Calculated properties

ωB97X-D3(BJ) gives gaseous MnCp(CO)(OH2) (name: aqua(carbonyl)(cyclopentadienyl)manganese) (remark: a ground state's spin is unsure) a distance from the Mn centre to the nearest ligand C atom of 1.935 Å, a largest Mn–C separation between centre and ligand of 2.395 Å, a centre-to-ligand Mn–O distance of 2.329 Å, a carbon–manganese–cyclopentadienyl angle of 147 °, a C–Mn–O valence angle of 98 ° and an angle at Mn between the Cp ring center and O of 114 °.